First-principles data

At the r²SCAN level, Ni5Zn2GaB2 [P4/mbm] shows a shortest Ni–B distance of 2.00 angstrom, a shortest Zn–B distance of 2.42 angstrom and a shortest Ni–Ga distance of 2.44 angstrom.
At the r²SCAN level, NbPt8Ga2 [C2/m, No. 12] shows a L* (CIELAB colour) of 82, a CIE 1976 a* coordinate of -1, a CIELAB b* (+ yellow, − blue) of 0.00 and a C* (CIELAB color) of 1.
According to r²SCAN, NbPd4Pt4 [I4/mmm, No. 139] has a bulk modulus B of 228 GPa.
According to r²SCAN, CuAu5 [Amm2, No. 38] has an average interband contribution to Im(ε) in the 800–2500 nm range of 9.0.
At the r²SCAN level, Ir4Zn3Ga [I4/mmm, No. 139] shows a density of states at the Fermi level of 0.36 per eV per atom.
At the r²SCAN level, PdGe2 [Fm-3m, No. 225] shows an average partial charge on palladium by Bader partitioning of -0.60 e and an average partial charge on germanium by Bader partitioning of 0.30 e.
At the r²SCAN level, Sr2Ca2Au [C2/m, No. 12] (remark: elastically unstable) shows a second-order elastic constant C46 of -3.4 GPa.
At the r2SCAN+rVV10 level, Yb(NO3)3 [P21/c, No. 14] shows a shortest N–O distance of 1.22 angstrom and a shortest Yb–O distance of 2.29 angstrom.
According to r²SCAN, La5Ir2Sn [I4/mcm] has a shortest La–Ir distance of 2.95 angstrom and a shortest La–Sn distance of 3.48 angstrom.
According to HSE, SrCrF5 [P212121] has a calculated smallest direct band-gap energy E_g,dir of 5.83 eV.
At the r²SCAN level, V2Cr4Ga3N3 [C2/c, No. 15] shows a largest spin magnetic moment in an atom-centered sphere of 2.31 μ_B and an E(best non-AM order) − E(best AM order) of -15 meV per magnetic atom.
According to r2SCAN+rVV10, Cs2SiTeSeS [C2/m, No. 12] has an electron band mass of 1.40 mₑ.